## non-crystalline In–Ga–Zn oxide with [In]:[Ga]:[Zn] = 2:1:2, O atom (bonded to 2 In and 1 Ga; 3.10 Å from the defect) at an O vacancy holding two H (charge +2; as one H on metal and a hydroxyl; the missing O was bonded to 1 In, 1 Ga and 1 Zn; nearest metals Ga at 1.7 Å, In at 2.3 Å, Zn at 2.4 Å, In at 3.3 Å and Zn at 3.4 Å)
DFT (r2SCAN) results
remark: not checked against measurements; a learned potential made the glass; without the cell's charged background, about 0.2 eV higher per unit of positive charge; with the core hole its sign may differ
O 1s BE shift (initial state only) vs. mean O BE of the defect-free film: 0.15 eV
initial-state ΔBE(O 1s) vs. the same atom without the defect: 0.17 eV